compound, space group, functional, remark, E_f [eV/atom]
HfNbSiO6, Imm2, PBE, -, -2.39
Ge7Sn, P3m1, PET-OMat-S (machine-learned potential), -, 0.03
HfZr2TiO8, C222, r²SCAN, doubtful: it includes the strain energy of another functional's geometry, -3.68
Au4InSb, R3, PBE+D3(BJ), doubtful: it includes the strain energy of another functional's geometry, -0.03
CdMnTe2, Pmn2_1, r²SCAN, not the ground state; doubtful: it includes the strain energy of another functional's geometry, -0.57
LuLaRu6Si4, P6/mmm, r²SCAN, -, -0.66
KIn2CP, P4mm, r²SCAN, -, 0.34
CdSn5O6, Cmm2, PBEsol, doubtful: it includes the strain energy of another functional's geometry, -1.30
Li2TaNbO6, R3, r²SCAN, doubtful: it includes the strain energy of another functional's geometry, -2.92
PdAu4Cu3Sn4, C2/m, PET-OMat-S (machine-learned potential), -, -0.17
BiNbSe4, P-6m2, LDA, doubtful: it includes the strain energy of another functional's geometry, -0.36
Mg5ZnO6, R3, PBE, -, -2.42